{"formula": "orthorhombic SnSiGe2", "sg": "Pmc21", "xc": "MACE-MPA-0 (machine-learned potential)", "cell volume per atom [Å3/atom]": 25}
{"formula": "AgCu5", "sg": "P4/mmm", "case": "at 20 GPa", "xc": "BEEF-vdW", "cell volume per atom [Å3/atom]": 12}
{"formula": "Rb2CuF5", "sg": "P4/mmm", "xc": "GGA-PBEsol", "remark": "not the ground state; doubtful", "cell volume per atom [Å3/atom]": 18}
{"formula": "triclinic Ga5Al3C2O8", "sg": "P1", "xc": "DFT-LDA", "cell volume per atom [Å3/atom]": 13}